Calculated properties

Y₃Fe₄Al₂ [No. 2] by r2SCAN → rigidity modulus 53 GPa, elastic modulus 131 GPa
CuGeSiP3 [Cm] by r²SCAN+rVV10 → mean atomic volume 18.3 Å3/atom
Cu₆Ge [No. 166] by r2SCAN → mean atomic volume 12.0 Å3/atom
Sr₂B₂O₅ (distrontium diborate) [No. 14] by r2SCAN → rigidity modulus 32 GPa, elastic modulus 84 GPa
Pb₂ZrTiO₆ (lead zirconate titanate 50/50) [No. 99] by r2SCAN → mean atomic volume 13.8 Å3/atom
chalcopyrite MgSiSb₂ by HSE06 → calculated minimum direct energy gap 1.49 eV, calculated band gap with SOC 1.33 eV, crystal density 4.08 g cm⁻³, energy relative to the most stable decomposition products 91 meV atom⁻¹
K₂PtC₂ [No. 164] by r²SCAN+rVV10 → K_0 46 GPa
VNi₂₇Si₂₆ [No. 221], NSP calculation by r2SCAN → crystal density 6.61 g cm⁻³, cohesive energy E_c 4.92 eV atom⁻¹, DOS(E_F) 0.316 per eV per atom
Pm₂MgSe₄ [No. 227] by HSE06 (remark: 4f levels left out) → calculated energy band gap 1.87 eV
MgHfIr₂ [No. 225] by PBEsol → ΔE_f -0.78 eV atom⁻¹
Na₃SnF₇ [No. 8] by r²SCAN+rVV10 → calculated energy band gap 5.38 eV
Ba7SrW8O32 [I-4] by B3LYP → calculated energy band gap 6.59 eV